First-principles data

Q: What does r2SCAN give for tetragonal scheelite VBiO₄?
A: The ΔEf is -2.12 eV atom⁻¹.

Task: estimate the r2SCAN result for tetragonal CuIrNi₆ (space group P4/nmm, #129).
Answer: maximum local moment m_max 0.88 μB, net magnetization 0.67 T, modulus of the electron spin polarization P(EF) 70 % and energetic preference for ferromagnetism over the lowest-lying alternative ordering 5 meV per magnetic atom

Q: What does r2SCAN give for orthorhombic Co₂ScSi (space group Cmcm, #63)?
A: The modulus of elasticity in shear is 86 GPa and the Young modulus is 213 GPa.

Task: estimate the r2SCAN result for Zr11N16 (space group P-4).
Answer: calculated band gap 1.36 eV

Q: What does derived from a search for surface states (r2SCAN) give for monoclinic ordered Sc₀.₁₂₅Al₀.₈₇₅N (space group Cm, #8)?
A: The semilocal Eg(surface)/Eg(bulk) is 50 %.

Q: What does r2SCAN give for orthorhombic GaScS₃ (space group Cmc2₁, #36)?
A: The ρ_calc is 3.11 g/cc, the ΔE vs. competing phases is 9 meV per atom and the E_coh per atom is 4.64 eV atom⁻¹.

Task: estimate the r2SCAN result for Ta7N9 (space group C2/m).
Answer: ΔEf -1.25 eV atom⁻¹

Q: What does G0W0@r2SCAN give for Mg6SbPN2 (space group Fm-3m) (start: r²SCAN)?
A: The lowest direct QP gap from one-shot GW starting from r2SCAN is 2.32 eV and the difference between the direct and fundamental band gaps (G0W0 from r2SCAN) is 0.02 eV.